Calculated properties

La2Au6Al in P-3m1 by r²SCAN => bulk modulus 99 GPa